{"formula": "reaction 1/2 [CoCl2]2(g) + H2(g) → Co(s) + 2 HCl(g)", "xc": "ωB97M-V with measured sublimation enthalpies", "remark": "this method missed its lab check", "reaction enthalpy at 298 K [eV]": -0.28}
{"formula": "polar orthorhombic HfO₂ (space group Pca2₁)", "case": "(111)-oriented layer strained biaxially by -3%, whole-crystal polarization flip by way of the tetragonal polymorph", "xc": "r2SCAN+rVV10", "remark": "this method missed its lab check; the tetragonal structure is distorted; real films switch at far lower fields", "intrinsic coercive field from max. dE/dP along the path, forward switching [MV/cm]": 12.4, "intrinsic Ec from the steepest slope of the path (backward) [MV/cm]": 12.5}